DFT results

BaPtO3 (Cmcm), on the lattice of SrPtO3 by DD-RSH-CAM => calculated min. direct gap 3.211 eV